DFT results

Nb3CaO6(101) surface (Immm, no. 71) by RPBE => RPBE Ead(CO) -0.36 eV
HfSc5N5(010) surface (C2/m, no. 12) by RPBE => RPBE Ead(CO) -2.75 eV
L10 AgSbTe2(100) surface by RPBE => RPBE Ead(CO) -0.02 eV
nordenskiöldine (CaSnB2O6), (10-14) facet by RPBE (remark: relaxed again to a volume 8% larger than its try's) => RPBE Ead(CO) -0.18 eV
InMoTi2(110) surface (Fm-3m, no. 225), slab: large by RPBE => RPBE Ead(CO) -1.981 eV
K3AuSi4 (Pmmn), (110) surface by RPBE (remark: relaxed again to a volume 9% larger than its try's) => RPBE Ead(CO) -0.23 eV
GaAu(011) surface (Pnma, no. 62) by RPBE => RPBE Ead(CO) -0.01 eV, RPBE Ead(COOH) -0.21 eV, DFT-RPBE adsorption energy of CO relative to that of COOH 0.20 eV
ZrSc5N6(131) surface (C2/m, no. 12) by RPBE => RPBE Ead(CO) -0.33 eV
Ti3CN2 (Immm), (010) surface by RPBE => RPBE Ead(CO) -0.40 eV
Pd3Te4(100) surface (C2/m, no. 12) by RPBE => RPBE Ead(CO) -0.01 eV, RPBE Ead(COOH) 0.49 eV, DFT-RPBE adsorption energy of CO relative to that of COOH -0.50 eV
AlPdCa(100) surface (Pbcm, no. 57), slab: large by RPBE => RPBE Ead(CO) -0.91 eV
RhIr5 (Cmmm), (131) surface, slab: large by RPBE => RPBE Ead(CO) -1.792 eV
SnGa2Ta5(001) surface (Fmmm, no. 69) by RPBE => RPBE Ead(CO) -2.79 eV
Pd3Zr(001) surface (Pm-3m, no. 221) by RPBE => RPBE Ead(CO) -1.12 eV
Hf2Ti2N3 (C2/m), (31-1) surface by RPBE => RPBE Ead(CO) -1.639 eV
Ho3TlTe2 (Immm, no. 71) by RPBE => RPBE Ead(CO) -0.75 eV